DFT results

When unstrained BP (F-43m) is measured, the refractive index is 3 (at 632.8 nm, 298 K, Brewster angle). When unstrained BP (zinc-blende, F-43m) is measured, the electronic permittivity is 8.2. BLYP gives zinc-blende BP (space group F-43m) (-1% uniaxial strain along [110]) a softest optical mode frequency at q = 0 (negative if unstable) of 774.6 cm-1, a mean electronic dielectric constant ε∞ of 8.805 and a n_avg (long-wavelength limit, mean over directions) of 2.967.
HSE06 gives Sr2GaBiO6 (space group C2/m) (remark: doubtful) a directional harmonic mean hole mass ⟨1/mh*⟩⁻¹ of 1.599 mₑ.
PET-OMat-S (machine-learned potential) predicts that WMoAgCs3O8 (space group P3m1) (remark: doubtful: the cell is unstable against strain in DFT) has a c11 of 21.58 GPa, a c12 of 34.17 GPa, a c13 of 9.83 GPa, a c33 of 57.65 GPa and a c44 of -2.10 GPa.
LDA predicts that GaMn2Re (space group Fm-3m) has a near-Fermi-level density of states (DOS, window half-width ≈ 0.2 eV) of 0.658 states/eV per atom and a Fermi velocity averaged over the Fermi surface of 2.658 10⁵ m/s.
PBEsol gives PdPt4La (space group F-43m) an incompressibility of 190 GPa.
PBEsol predicts that HgCd3Mg2Te6 (space group P3m1) has a volume of 33.9 Å³ per atom.
PBEsol gives Ge2SiC (space group P-4m2) (+0.75% uniaxial strain along [110]) a volume of 16.3 Å³ per atom.
PBEsol gives Nb2SrBa3O9 (space group P-3m1) a calculated lowest direct band-gap energy E_dir of 3.107 eV.
r²SCAN predicts that SnGe4O9 (space group C2) has a formation energy per atom of -1.69 eV atom⁻¹.
PBEsol gives Sn3SeTe2 (space group P3m1) a theoretical density of 6.499 g/cc, a nearest-neighbor distance averaged over all atoms of 3.059 angstrom, an a-axis lattice constant of 4.370 angstrom, a unit-cell edge length c of 10.66 angstrom and an average distance from the Sn site to its first coordination shell of 3.077 angstrom.
r²SCAN predicts that BeCdSi2As4 (space group I-4) (-1.5% uniaxial strain along [001]) has a softest optical mode frequency at q = 0 (negative if unstable) of 77.95 cm-1.
MACE-MPA-0 (machine-learned potential) gives Zn2La2AsSbO2 (space group P4mm) a formation energy per atom of -1.88 eV atom⁻¹.
PBEsol predicts that PtPdPb4 (space group P4/mmm) has a near-Fermi-level density of states (DOS, window half-width ≈ 0.2 eV) of 0.514 states/eV per atom.
r²SCAN gives TiKO3 (space group C2/m) (remark: doubtful) a directional harmonic mean hole mass ⟨1/mh*⟩⁻¹ of 3.367 mₑ.
PBEsol predicts that Al2AsP (space group R3m) has an isotropic aggregate VS of 3.722 km/s and a θD from the mean sound velocity of 442.8 K.
PBEsol gives B6P2AsSb3 (space group P3m1) (-2.4% biaxial strain in the (10-10) plane) an energy relative to the unstrained structure of 17.88 meV per atom and an average in-plane stress (σxx + σyy)/2 (tensile > 0) of -8.192 GPa.
In the lab, LaAsO4 (P21/c) shows a formation enthalpy of -1556.9 kJ/mol (298 K). r²SCAN+rVV10 predicts that lanthanum arsenate (space group I41/amd) has a formation energy per atom of -2.64 eV atom⁻¹.
r²SCAN gives Er2LaNC2 (space group P-3m1) a volume of 16.5 Å³ per atom.
PET-MAD-S 1.6 (machine-learned potential) gives ZnLiRbF6 (space group P312) a volume of 15.6 Å³ per atom.
r²SCAN gives Ti2GeC (space group R-3m) a formation energy per atom of -0.85 eV atom⁻¹.
HSE06 predicts that Ta4Ni2S11O (space group Cm) has a calculated band gap Eg of 0.00 eV.
WC gives PbBaSe2 (space group P4/mmm) a G_VRH of 23.84 GPa, a Young's modulus E in the Hill approximation of 61.30 GPa, a c11 of 80.05 GPa, a c12 of 48.45 GPa and a c13 of 13.50 GPa.
PET-OMat-S (machine-learned potential) predicts that Ca2PdNiZn (space group Imm2) (+1.5% biaxial strain in the (001) plane) has a volume of 20.9 Å³ per atom.
HSE06 gives Ag4TiTe4 (space group I-42m) a formation energy per atom of -0.39 eV atom⁻¹.